First-principles data

Ta solute atom at the [001] symmetric tilt Σ5 (310) grain boundary in face-centred cubic Ir, Γ = 1/0.94 atoms/nm² by RPBE (remark: the same calculation in r2SCAN missed its lab check) → segregation energy from a substitutional site in bulk Ir (negative if bound) (most stable site) -0.31 eV